Calculated properties

Crystal	Space group	Theory	Result
Rh₄Sb	I4/m	r2SCAN meta-GGA	plasma frequency 3.54 eV; rms Fermi velocity 2.44 ×10⁵ m/s; resistivity times mean free path 10.7 ×10⁻¹⁶ Ω m²; lowest plasma frequency 3.33 eV; highest plasma frequency 3.93 eV; resistivity times mean free path along best axis 8.78 ×10⁻¹⁶ Ω m²
Sn5F12	P21/c	r2SCAN meta-GGA	electrons per atom (filled shells, Sn 5s) 1.5; band centre from the valence band top (filled shells, Sn 5s) -3.40 eV; electrons per atom (filled shells, Sn 5p) 0.8; band centre from the valence band top (filled shells, Sn 5p) -3.82 eV; electrons per atom (filled shells, F 2p) 5.6; band centre from the valence band top (filled shells, F 2p) -3.97 eV
InSnF₇	P2₁/c	r2SCAN meta-GGA	mean Bader basin volume (In) 10.4 Å³; mean Bader basin volume (Sn) 9.2 Å³; mean Bader basin volume (F) 14.0 Å³
TaPd₆Au₅	Cmmm	HSE06 hybrid DFT	theoretical band gap 0.0 eV
Sr₄RhCu₃	Pmm2	r2SCAN meta-GGA	volume 28 Å³/atom
Zr₄Zn₃	P6/mmm	r2SCAN meta-GGA	plasma frequency 3.58 eV; rms Fermi velocity 3.22 ×10⁵ m/s; resistivity times mean free path 13.2 ×10⁻¹⁶ Ω m²; lowest plasma frequency 3.09 eV; highest plasma frequency 3.80 eV; resistivity times mean free path along best axis 12.1 ×10⁻¹⁶ Ω m²
BaAg₂Al₅	Immm	r2SCAN meta-GGA	permittivity at 633 nm (ε1) 1.9; permittivity at 633 nm (ε2) 36
NaRuMo₂O₈	C2/m	r2SCAN+U	field gradient Vzz (Na) 0.70 ×10²¹ V/m²; field gradient's asymmetry (Na) 0.87; quadrupole coupling size (Na) 1.75 MHz; highest NQR line (Na) 0.978 MHz; field gradient Vzz (Ru) -19.1 ×10²¹ V/m²; field gradient's asymmetry (Ru) 0.00